ωB97M-V/SMD//B3LYP-D4 run on first transition state in the aqueous oxidation of the Si-Si bond of SiF3-SiH(SiH3)2 (a cluster model of silicon) by H2O2, 3 further explicit waters, etchant at 1 mol/L, multistep oxidation; at this point: Si-O forms and H transfer finished: Si-Si Wiberg bond order (bond to the leaving group) = 0.89, intrinsic atomic orbital charge on the central Si = 1.66 e, intrinsic atomic orbital charge on the leaving Si = -0.08 e, Si-O Wiberg bond order (forming bond) = 0.35
ωB97M-V/SMD//B3LYP-D4 run on second transition state in the aqueous oxidation of the Si-Si bond of SiH(OSiH3)(SiH3)-SiH3 (a cluster model of silicon's native oxide) by peracetic acid with HF, 3 further explicit waters, etchant at 1 mol/L, its parts already together, multistep oxidation; at this point: Si-O forms, Si-Si breaks, O-O breaks and H transfer finished: Si-Si Wiberg bond order (bond to the leaving group) = 0.79, intrinsic atomic orbital charge on the central Si = 0.82 e, intrinsic atomic orbital charge on the leaving Si = 0.34 e
ωB97M-V/SMD//B3LYP-D4 run on the third transition state in the aqueous cleavage of the Si-Si bond of SiH(SiH3)2-SiH3 (a cluster model of silicon) by HF2⁻, 2 further explicit waters, etchant at 1 mol/L, associative path; at this point: H transfer finished: Si-Si Wiberg bond order (bond to the leaving group) = 0.05, intrinsic atomic orbital charge on the central Si = 0.67 e, intrinsic atomic orbital charge on the leaving Si = 0.06 e